Within r²SCAN+rVV10, B2H6 on θ-TaN(0001) with a full NH layer in place of the next N layer (coverage 1.12 per nm², intact) (remark: an idealized termination) is found to have a shortest nonbonded B···H distance between adsorbate B and surface H of 2.50 Å and a largest Δr(B–H) upon adsorption of 0.004 Å.